First-principles data

Q: What does r²SCAN+rVV10 give for the neutral Se vacancy (site 2 of 3) in palladium niobium selenide PdNb2Se6 in No. 12 (cell size N_atoms = 27)?
A: The density of states within about 0.4 eV of the Fermi level is 0.236 states/eV per atom.

Q: What does r²SCAN+SOC give for Zr at the Sc position in scandium platinum silicide ScPt2Si2 in No. 129 (substituted fraction x = 1/8) (remark: doubtful: it includes the strain energy of another functional's geometry)?
A: The substitution energy is 0.28 eV.

Q: What does DFT (LDA) give for Nb3Te5Se in No. 8?
A: The volume is 24.4 Å³ per atom.

Q: What does rev-vdW-DF2 give for the neutral Ge vacancy (site 1 of 4) in barium iridium germanide Ba3Ir4Ge16 in No. 69 (cell size N_atoms = 46)?
A: The density of states within about 0.4 eV of the Fermi level is 0.398 states/eV per atom.